Simulation summary

| Compound | Symmetry | Case | Theory | Result | experiment |
|---|---|---|---|---|---|
| In2GaAlP4 | Fmm2 | - | PBE | crystallographic density D_x 3.985 g/cm^3; mean nearest-neighbor separation 2.431 Å; lattice parameter a 8.094 Å; lattice parameter b 16.22 Å; unit cell dimension c 11.43 Å; average nearest-neighbor distance at the 4-coordinate P site 2.482 Å | - |
| Ba₂NbSnO₆ | P4/mmm | (001) plane strained biaxially by +1.5% | PBE | relative change in the (001) interplanar spacing -0.928 % | - |
| W3MoS4Se4 | Cm | - | PBE+D3(BJ) | shortest bond length from Se to its first coordination sphere 2.524 Å; d_max from Se to its first coordination shell 2.539 Å | - |
| titanium dioxide (TiO₂) | Fd3̄m | - | PBE | bulk modulus K 91 GPa | TiO2 (phase not stated): bulk modulus = 214 GPa (adiabatic) |